Calculations on FeIn5Y in Pmmm with DFT (PBEsol) yield a DOS near E_F (about ±0.4 eV) of 0.468 states/eV per atom and a maximum local spin moment of 1.820 μB.
With PET-OMat-S+D3(BJ) (machine-learned potential), we obtain for Sb substituting for Se (14-fold site) in La4N2Se3 in C2/c (1 in 12) a ΔE_sub of 3.2 eV.
With DFT (r2SCAN), we obtain for Co2Fe3 (0 0 1) in I4/mmm (slab thickness = 7.0 Å) a DOS near E_F (about ±0.2 eV) of 0.922 states/eV per atom, a spin polarisation near the Fermi level of -67.91 % and a maximum local spin moment of 3.200 μB.
Calculations on a neutral yttrium vacancy defect in scheelite-type O4VY (24-site supercell) with DFT (r2SCAN) yield a mean outward NN displacement Δr around the defect of 0.129 Å and a maximum host-atom displacement Δr_max of 0.255 Å.
With r2SCAN+rVV10, we obtain for chromium at the iron position in cubic perovskite FeO3Sr in Pm-3m (on 1 of 7 sublattice sites) (remark: doubtful: it includes the strain energy of another functional's geometry) a ΔE_sub of -1.5 eV.
With HSE12, we obtain for AsLa2Te (10-10) in R-3m (slab thickness = 11.4 Å) a DOS near E_F (about ±0.2 eV) of 0.358 states/eV per atom.
Calculations on CuInSn (11-20) in R-3m (slab thickness = 8.9 Å) with DFT (r2SCAN) yield an average nearest-neighbor distance of 2.680 Å, a film thickness (nucleus to nucleus) of 6.889 Å and a closest atom–atom distance of 2.607 Å.
Calculations on C7Hf5Ta2 in P-1 with DFT (PBEsol) (remark: doubtful: it relaxed to a cell whose proportions differ from the given one's by over 8%) yield a DOS near E_F (about ±0.4 eV) of 0.209 states/eV per atom.
Calculations on Ca2LaY in P4mm with PET-OMat-S (machine-learned potential) yield an average volume per atom of 38 Å3/atom.
With hybrid DFT (HSE06), we obtain for I3In2Na (0 0 1) in Immm (slab thickness = 14.3 Å) a calculated smallest direct gap of 2.619 eV.
Calculations on AlCu3Ti in R3m with MACE-MPA-0 (machine-learned potential) yield an average volume per atom of 14 Å3/atom.
Calculations on SrY4Se5 in C2/m with DFT (r2SCAN) yield an E_f of -2.1 eV atom⁻¹.